Simulation summary

Compound, Space group, Case, Method, Result
Ag2PdF6, P42/mnm, "(001) surface, ending in Ag over 2 F", r²SCAN, surface energy γ 0.37 J m⁻²
NbSbO4, "Pna21, no. 33", interstitial hydrogen, HSE, charge-state transition level (1+/0) referenced to the VBM 3.13 eV; charge-state transition level (1+/0) under the CBM 0.60 eV; charge-state transition level (0/1-) referenced to the VBM 3.20 eV; charge-state transition level (0/1-) under the CBM 0.53 eV